[GGA-PBEsol] La5Si3O [Fmmm, #69], S_O defect, 1 out of 4 (remark: doubtful: two programs disagree under PBEsol): substitution energy = 2.84 eV
[GGA-PBEsol] Nb2Se(1 0 0) surface [C2/m, #12], 6.9-Å-thick slab: work function = 3.87 eV
[GGA-PBEsol] LiNaTe [Pnma, #62], Br_Te defect, 1 out of 8 (remark: doubtful): net spin moment of the cell = 0.152 μB, largest spin moment on one atom = 0.004 μB
[DFT-LDA] CdCu2Nd2 [Cmmm, #65]: theoretical band gap = 0.00 eV
[r2SCAN meta-GGA] InScY6N8 [P2/m, #10], P_N defect (site 3 of 4), 1 out of 16: substitution energy = 1.94 eV
[GGA-PBEsol] ordered Sn0.5Ge0.5Se2 [P1, #1] (remark: doubtful: the cell and its end members may not have kept one structure): energy of mixing from GeSe2 and SnSe2 in the Fdd2 structure = 3.601 meV/atom
[HSE06 hybrid DFT] Si5C3 [I-42m, #121]: theoretical band gap = 0.92 eV
[r2SCAN+SOC] SnIr2La5 [Fmmm, #69], Pb_Sn defect, 1 out of 4: substitution energy = 0.14 eV
[r2SCAN meta-GGA] Ca2AgAuAs2 [P-6m2], (11-20) surface, 8.8 Å film: theoretical smallest direct gap = 0.793 eV
[r2SCAN meta-GGA] CsTlK2S2 [Pmn21]: volume = 32.7 Å³ per atom
[DFT-LDA] Ti3Sn [Pm-3n], Sb substituting for Sn, 1 in 8: density of states within about 0.4 eV of the Fermi level = 1.544 states/eV per atom
[N12] CrLa2CaO6 [R-3, #148]: density of states within about 0.4 eV of the Fermi level = 0.377 states/eV per atom, spin polarisation near the Fermi level = 100 %, largest spin moment on one atom = 1.867 μB
[GGA-PBEsol] Zr4GaSi [I422]: volume = 19.3 Å³ per atom
[r2SCAN+D3(BJ)] ordered TaSe0.75S1.25 [Cm, #8]: density of states within about 0.4 eV of the Fermi level = 0.439 states/eV per atom, shear modulus (Hill average) = 25.07 GPa, Young's modulus (Hill average) = 63.41 GPa, energy of mixing from TaSe2 and TaS2 in the R-3m structure = 0.277 meV/atom, Poisson's ratio (Hill average) = 0.265
[r2SCAN meta-GGA] SrZnGa [Imm2], (100) surface, 9.2 Å film: mean distance to the nearest neighbour = 2.854 Å, distance between the film's outermost nuclei = 7.344 Å, shortest distance between two atoms = 2.610 Å
[r2SCAN meta-GGA] TiIrP [P-62m], (10-10) surface, 5.4 Å film: surface energy = 2.33 J/m²
[r2SCAN+rVV10] AlIn2P3 [C2221, #20], Sn_In defect (site 1 of 2), 1 out of 8 (remark: doubtful: it includes the strain energy of another functional's geometry): substitution energy = 1.40 eV
[DFT-LDA] Pt3Te2 [R32], (0001) surface, 10.6 Å film: density of states within about 0.2 eV of the Fermi level = 0.551 states/eV per atom
[HSE06 hybrid DFT] ZnAl2O4 spinel [Fd-3m], Cr substituting for Al, 1 in 8: substitution energy = 1.96 eV
[r2SCAN+D3(BJ)] AuAs2F12 [P-1, #2], Cl_F defect (site 5 of 6), 1 out of 24: density of states within about 0.4 eV of the Fermi level = 0.162 states/eV per atom
[HSE06 hybrid DFT] paraelectric barium aluminate, Pb_Al defect, 8.33% Pb-doped: lattice constant a = 5.292 Å, lattice constant c = 8.817 Å, mean distance from the doped site to its 4 nearest neighbours = 2.115 Å, change in volume per atom = 2.453 %
[r2SCAN+rVV10] YLa4Se5 [I4/mmm, #139]: formation energy = -2.22 eV per atom
[r2SCAN meta-GGA] Ca2Pt2GaSn3 [Cm]: volume = 21.9 Å³ per atom
[SevenNet-l3i5 (machine-learned potential)] Sn2SiGeS4Se4 [P-1, #2] (remark: doubtful: it includes the strain energy of another functional's geometry): energy of mixing from SnGeS2Se2 and SnSiS2Se2 in the C2/m structure = 1.417 meV/atom